Task: estimate the r2SCAN+rVV10 result for the band of the antisymmetric deformation of CH3 bonded to C (12 modes per cell) at the reacting site after the step O-H* + Hf(OiPr)4 → O-Hf(OiPr)3* + iPrOH on OH-terminated α-cristobalite SiO2(101) with 4.9 single Si-OH groups per nm² (1.6 nm² supercell) (remark: such values missed their lab check in r2SCAN+rVV10; the product may have lower forms).
Answer: intensity-weighted mean harmonic frequency 1483 cm-1 and harmonic frequency of the deuterated isotopologue (D replacing H) 1065 cm-1